Simulation summary

formula & functional & remark & static dielectric constant \\
\hline
a-In-Ga-Zn-Ge-O (cation ratio In:Ga:Zn:Ge = 61:17:14:8) & r2SCAN & a learned potential made the glass & 14.3 \\
a-Nb-Ti-Te-O (cation ratio Nb:Ti:Te = 17:12:71) & r2SCAN & a learned potential made the glass & 23.4 \\